With SCAN, we obtain for Cu₂SrGeP [I4mm] (remark: doubtful: it includes the strain energy of another functional's geometry) a formation energy of -0.55 eV per atom.

Calculations on In₂Pd₃Ge [P6/mmm] with GGA-PBEsol yield a formation energy of -0.35 eV per atom.

Calculations on CaBaLi₂Sb₂ [P-3m1] with vdW-DF3-opt2 yield a formation energy of -1.01 eV per atom.

Calculations on CdLaCsTe₃ [Cmcm] with GGA-PBEsol yield a formation energy of -1.13 eV per atom.

Calculations on AlInZrHf [P4mm] with HSE yield a formation energy of -0.40 eV per atom.

With GGA-PBEsol, we obtain for MgPtCu2 [P4/mmm] a formation energy of -0.36 eV per atom.

With r²SCAN, we obtain for Hf4PdHg [P4/mmm] a formation energy of -0.35 eV per atom.

With HSE, we obtain for CrV₃Hf₂ [R-3m] a formation energy of 0.17 eV per atom.

With HSE, we obtain for Al₄P₃N [P-43m] (remark: doubtful: it includes the strain energy of another functional's geometry) a formation energy of -0.73 eV per atom.

Calculations on InZrSc [P6₃/mmc] with HSE yield a formation energy of -0.36 eV per atom.

Calculations on Sc₂SbSe [R3m] with GGA-PBEsol yield a formation energy of -1.23 eV per atom.

With PET-OMAD-S (machine-learned potential), we obtain for Cu3AlGa2S6 [C2/m] a formation energy of -0.50 eV per atom.